First-principles data

Formula & Case & Functional & Remark & log10 of an upper bound on the high-pressure rate constant in s⁻¹ at 200 °C & log10 of an upper bound on the high-pressure rate constant in s⁻¹ at 300 °C & log10 of an upper bound on the high-pressure rate constant in s⁻¹ at 400 °C \\
\hline
gas-phase reaction AlEt2Cl → AlEt2 + Cl & - & a collision-limit estimate on PBE0-D3(BJ) & not checked against measurements & -38.4 & -28.8 & -22.0 \\
gas-phase reaction P(CF3)Cl2 → PCl2 + CF3 & - & a collision-limit estimate on r²SCAN-D4//PBE0-D3(BJ) & not checked against measurements & -7.3 & -2.7 & 0.6 \\
gas-phase reaction HfCl3(NSi2H6) → HfCl3 + NSi2H6 & NSi2H6: disilylamido & a collision-limit estimate on ωB97M-V//PBE0-D3(BJ) & not checked against measurements & -33.1 & -24.0 & -17.5 \\
gas-phase reaction WO(OiPr)4 → WO(OiPr)3 + OiPr & - & a collision-limit estimate on ωB97M-V//PBE0-D3(BJ) & not checked against measurements & -19.1 & -12.0 & -7.1 \\